| crystal | system | functional | remark | energy of the initial state relative to the neutral passivated site alone and H2 in the gas [eV] |
|---|---|---|---|---|
| a Si dangling bond (backed by three C) near the interface of SiO2 on the polar faces of 4H-SiC | 0.8 Å into the 4H-SiC from interface 1, the Si face, (0001), of 4H-SiC against SiO2, total charge 0, reaction: Si-H + H′2 → Si-H′ + HH′ | RPBE | one path at one site in one model; an end point may not be fully relaxed; the reactants have a lower arrangement; the same calculation in HSE06 missed its lab check | 0.41 |
| Si DB (back-bond neighbors: 1 Ge, 1 O, 1 Si) near the SiO2/strained Si0.5Ge0.5(001) interface (in-plane lattice constant of Si) | 0.7 Å into the Si0.5Ge0.5 from interface 2, total charge 0, reaction: Si-H + H′2 → Si-H′ + HH′ | DFT-r2SCAN | one path at one site in one model; the reactants have a lower arrangement; the same calculation in HSE06 missed its lab check | 0.66 |